water attack on the SiN_x model cluster Si(NHSiH3)(NH2)2-NHSiH3 in the aqueous phase with rupture of the Si–N bond, extra explicit H2O: 3, medium: pure water, mechanism: associative by r²SCAN-D4/SMD//B3LYP-D4 (remark: this method missed its lab check) -> G_rel of the 4th intermediate (adduct, 25 °C, separated reactants as reference) 4.8 kJ mol⁻¹, G_rel of the 5th intermediate (adduct, T = 25 °C, referenced to separated reactants) 9.3 kJ mol⁻¹
acid hydrolysis of the Si–O bond in the SiO2 cluster model Si(OSiH3)F2-OSiH3 by aqueous H3O⁺, 1 further explicit water, etchant at 1 mol/L, associative path by ωB97M-V/SMD//B3LYP-D4 (remark: this method missed its lab check; with so few waters the separated reactants lie too high, so the etchant seems too reactive) -> G_rel of the 4th intermediate (adduct, 25 °C, separated reactants as reference) 86.4 kJ mol⁻¹, G_rel of the 5th intermediate (adduct, T = 25 °C, referenced to separated reactants) 85.4 kJ mol⁻¹, ΔG(isolated reactants → Si–O cleavage TS4) at 25 °C 85.7 kJ mol⁻¹, relative free energy of the product complex (PC) at 25 °C, with the sum of the isolated reactants set to zero 61.1 kJ mol⁻¹
cleavage of the Si–O bond by H3PO4 in water for the SiF3-OSiH3 cluster model of SiO2, 2 additional explicit H₂O, etchant at 1 mol L⁻¹, associative reaction path by ωB97M-V/SMD//B3LYP-D4 (remark: this method missed its lab check) -> G_rel of the 4th intermediate (adduct, 25 °C, separated reactants as reference) 35.8 kJ mol⁻¹, Gibbs free energy at 25 °C of the fifth transition structure (breaking Si–O bond) referenced to the infinitely separated reactants 49.0 kJ mol⁻¹, relative free energy of the product complex (PC) at 25 °C, with the sum of the isolated reactants set to zero 34.0 kJ mol⁻¹
aqueous cleavage of the Ti-N bond of Ti(OOH)(OH)2-NHTi(OH)3 (a cluster model of titanium nitride in peroxide) by HO2⁻ (keeping its O-O bond), 3 additional explicit waters, etchant concentration 1 mol/L, via initial coordination of the entering group to the metal by r²SCAN-D4/SMD//B3LYP-D4 (remark: this method missed its lab check; includes the metal's uptake of water; the metal may hold too few waters; forms with a further bridge, which can be much lower, were left out) -> G(INT4) − G(separated reactants), bond intact, new non-aqua group on the metal, 25 °C -116.0 kJ mol⁻¹, ΔG(isolated reactants → Ti–N cleavage TS4) at 25 °C -78.3 kJ mol⁻¹, relative free energy of the product complex (PC) at 25 °C, with the sum of the isolated reactants set to zero -162.8 kJ mol⁻¹
the aqueous cleavage of the Si-N bond of Si(NH2)F2-NHSiH3 (a cluster model of silicon nitride) by HF with H3PO4, 3 further explicit waters, etchant at 1 mol/L, its parts already together, associative path by ωB97M-V/SMD//B3LYP-D4 (remark: this method missed its lab check) -> G_rel of the 4th intermediate (adduct, 25 °C, separated reactants as reference) -18.9 kJ mol⁻¹, Gibbs energy of the fifth transition state relative to the separated reactants (Si-O forms, 25 °C) -17.2 kJ/mol, G_rel of the 5th intermediate (adduct, T = 25 °C, referenced to separated reactants) -82.7 kJ mol⁻¹, Gibbs energy of the sixth transition state relative to the separated reactants (Si-N breaks and H transfer, 25 °C) -42.0 kJ/mol, relative free energy of the product complex (PC) at 25 °C, with the sum of the isolated reactants set to zero -85.4 kJ mol⁻¹